crystal & symmetry & case & theory & remark & result & experiment \\
\hline
MnCo & P-6m2 & - & DFT-PBEsol & - & elastic Debye temperature 634.9 K & - \\
Cd4ZnSe5 & I-4m2 & - & PET-OMAD-S (machine-learned potential) & - & volume 26.9 Å³/atom & - \\
Cs2PtF4Cl2 & I4/mmm & - & PET-MAD-S 1.6 (machine-learned potential) & - & volume 22.9 Å³/atom & - \\
Mg2Cd2Hg2TeS5 & C2 & - & DFT-PBEsol & - & volume 25.6 Å³/atom & - \\
Cu3Au-type NbIr3 & - & uniaxial strain ε = +2% along [111] & DFT-r2SCAN & without LO-TO splitting & highest zone-center phonon 177 cm-1 & - \\
WCoPt & Imm2 & +2% uniaxial strain along [010] & DFT (LDA) & - & density of states within about 0.2 eV of the Fermi level 0.798 states/eV per atom; mean Fermi velocity 4.024 10⁵ m/s; energy relative to the unstrained cell 3.597 meV/atom; uniaxial stress, positive in tension 4.475 GPa & - \\
InGaZnO4 & R3m & - & DD-r2SCANH+SOC & - & calculated smallest direct gap 4.007 eV & InGaZnO4 (R-3m): band gap = 3.5 eV (single crystal) \\
Rb2KTlI4 & P2/m & - & PET-MAD-S 1.6 (machine-learned potential) & - & formation energy -1.61 eV/atom & - \\